{"formula": "beta-Ga2O3", "sg": "C2/m", "case": "Cl on O's site next to Mg on Ga's site, charge +1, spin 1/2, on the O site with 3 Ga at a mean 1.91 Å and the Ga site with 6 O at a mean 2.00 Å, about C1 symmetry, nucleus: Ga with 6 O at 1.93 to 2.09 Å, 2.09 Å from the atom with the most spin", "xc": "HSE06 hybrid DFT", "nuclear quadrupole coupling constant (NQCC) of gallium-69 [MHz]": 17.6, "asymmetry parameter η": 0.09, "∫(ρ↑ − ρ↓) dV over the atom's Voronoi cell [electrons]": -0.006, "PAW-sphere s spin population of the atom [electrons]": -0.003, "p contribution to the site's PAW-sphere spin magnetisation [electrons]": -0.005, "atomic d spin population ρd (PAW sphere) [electrons]": -0.001}
{"formula": "wurtzite GaN", "sg": "P63mc", "case": "As on N's site next to Mn on Ga's site, charge 0, spin 2, about C3v symmetry, nucleus: Ga with 4 N at 1.92 to 1.96 Å, 3.26 Å from the atom with the most spin, mean of 6 alike", "xc": "PBEsol on HSE06 geometries", "nuclear quadrupole coupling constant (NQCC) of gallium-69 [MHz]": -8.00, "∫(ρ↑ − ρ↓) dV over the atom's Voronoi cell [electrons]": 0.013}
{"formula": "rutile SnO₂", "case": "pair made of a fluorine dopant on an oxygen site and a gallium dopant on a tin site, charge +1, spin 1/2, about Cs symmetry, nucleus: Ga with 5 O at 1.89 to 2.18 Å, part of the defect, 2.18 Å from the atom with the most spin", "xc": "r2SCAN on HSE06 geometries", "nuclear quadrupole coupling constant (NQCC) of gallium-69 [MHz]": 31.5, "∫(ρ↑ − ρ↓) dV over the atom's Voronoi cell [electrons]": -0.008}